orthorhombic ordered ZrBr2.5Cl0.5 (space group Amm2) / r2SCAN+D3(BJ) / lattice constant a 6.236 Å / lattice constant b 11.74 Å / lattice constant c 6.662 Å / density 4.205 g/cm³ / mean distance to the nearest neighbour 2.638 Å
hexagonal Al3Hf3Pd2 (space group P-62m), under uniaxial strain of -1% in the [1-100] direction / HSE / volume 18.3 Å³/atom
tetragonal Al2B2Ru (space group P4/mbm) / GGA-PBEsol / volume 10.3 Å³/atom
IrCo5Al2 (space group Amm2) / GGA-PBEsol / volume 11.6 Å³/atom